- KAlSiO4 [I-4], neutral Al vacancy, 28-atom cell, from the pure elements: HSE (remark: doubtful: it includes the strain energy of another functional's geometry) E_f 14.47 eV